## bixbyite In2O3 (Ia-3), N on O's site next to a vacancy of In, charge +1, spin 1/2, on the In site with 6 O at a mean 2.19 Å, about C1 symmetry, nucleus: In with 6 O at 2.14 to 2.25 Å, 3.0 Å from the atom with the most spin
DD-PBE0 on HSE06 geometries results
remark: this charge is never the stable one; rough, as it's sensitive to the k-mesh; the isotropic part lacks core polarization
isotropic ¹¹⁵In hyperfine coupling a: 154 MHz
axial ¹¹⁵In hyperfine coupling b (A∥ = a + 2b): 6.08 MHz

## IGZO (P2/m, No. 10), interstitial nitrogen, Ga and Zn ordered in rows, charge 0, spin 1/2, about Cs symmetry, nucleus: In with 6 O at 2.11 to 2.26 Å, 2.93 Å from the atom with the most spin, mean of 2 alike
DD-PBE0 on HSE06 geometries results
remark: the isotropic part lacks core polarization
isotropic ¹¹⁵In hyperfine coupling a: 127 MHz
axial ¹¹⁵In hyperfine coupling b (A∥ = a + 2b): 8.02 MHz

## cubic indium phosphide (F$\bar{4}$3m, No. 216), iron-on-indium substitution, charge -1, spin 2, about D2d symmetry, nucleus: In with 4 P at 2.56 Å, 8.34 Å from the atom with the most spin, mean of 4 alike
DD-PBE0 on HSE06 geometries results
remark: the isotropic part lacks core polarization
isotropic ¹¹⁵In hyperfine coupling a: 3.08 MHz
axial ¹¹⁵In hyperfine coupling b (A∥ = a + 2b): 0.19 MHz

## wurtzite gallium nitride, manganese-on-gallium substitution complexed with an indium-on-gallium substitution, charge 0, spin 2, about Cs symmetry, nucleus: In with 4 N at 2.10 to 2.14 Å, part of the defect, 3.18 Å from the atom with the most spin
r2SCAN on HSE06 geometries results
remark: the isotropic part lacks core polarization
isotropic ¹¹⁵In hyperfine coupling a: 23.5 MHz
axial ¹¹⁵In hyperfine coupling b (A∥ = a + 2b): 0.62 MHz

## rutile tin dioxide, indium-on-tin substitution complexed with a fluorine-on-oxygen substitution, charge +1, spin 1/2, about Cs symmetry, nucleus: In with 5 O at 2.06 to 2.29 Å and 1 F at 2.32 Å, part of the defect, 2.29 Å from the atom with the most spin
PBEsol on HSE06 geometries results
remark: the isotropic part lacks core polarization
isotropic ¹¹⁵In hyperfine coupling a: -58.4 MHz
axial ¹¹⁵In hyperfine coupling b (A∥ = a + 2b): -1.28 MHz

## β-gallium oxide (C2/m, No. 12), oxygen vacancy complexed with an indium-on-gallium substitution, charge +1, spin 1/2, on the Ga site with 4 O at a mean 1.84 Å and the O site with 3 Ga at a mean 1.91 Å, about Cs symmetry, nucleus: In with 3 O at 2.05 to 2.07 Å, part of the defect and with the most spin
r2SCAN on HSE06 geometries results
remark: this charge is never the stable one; the isotropic part lacks core polarization
isotropic ¹¹⁵In hyperfine coupling a: 4484 MHz
axial ¹¹⁵In hyperfine coupling b (A∥ = a + 2b): 113 MHz

## wurtzite zinc oxide, indium-on-zinc substitution complexed with a copper-on-zinc substitution, charge +1, spin 1/2, about C1 symmetry, nucleus: In with 4 O at 2.03 to 2.06 Å, part of the defect, 3.39 Å from the atom with the most spin
DFT-HSE06 results
remark: rough, as it's sensitive to the k-mesh; the isotropic part lacks core polarization
isotropic ¹¹⁵In hyperfine coupling a: -1.56 MHz
axial ¹¹⁵In hyperfine coupling b (A∥ = a + 2b): 0.40 MHz